First-principles data

When interstitial hydrogen paired with interstitial iron in Si (charge +2, spin 3/2, about Cs symmetry, nucleus: Si with 4 Si at 2.35 to 2.41 Å and 1 Fe at 2.77 Å, 2.77 Å from the atom with the most spin, mean of 2 alike) is calculated with PBEsol on HSE06 geometries (remark: the isotropic part lacks core polarization), the ²⁹Si a_iso is -3.44 MHz and the ²⁹Si anisotropic hyperfine parameter b (with A∥ = a + 2b) is -0.73 MHz.
When a substitutional boron impurity at the silicon site in 3C-SiC (F-43m, No. 216) (3C polytype, charge 0, spin 1/2, about C3v symmetry, nucleus: Si with 4 C at 1.86 to 1.90 Å, 1.86 Å from the atom with the most spin, mean of 3 alike) is calculated with PBEsol on HSE06 geometries (remark: the isotropic part lacks core polarization), the ²⁹Si a_iso is 17.7 MHz and the ²⁹Si anisotropic hyperfine parameter b (with A∥ = a + 2b) is 0.16 MHz.
We ran DD-PBE0 on HSE06 geometries on a substitutional phosphorus impurity at the nitrogen site in beta-Si3N4 (charge -1, spin 1/2, on the N site with 3 Si at a mean 1.74 Å, about C1 symmetry, nucleus: Si with 4 N at 1.71 to 1.73 Å, 4.77 Å from the atom with the most spin) (remark: this charge is never the stable one; the isotropic part lacks core polarization) and found that its ²⁹Si a_iso is -71.7 MHz and its ²⁹Si anisotropic hyperfine parameter b (with A∥ = a + 2b) is -3.45 MHz.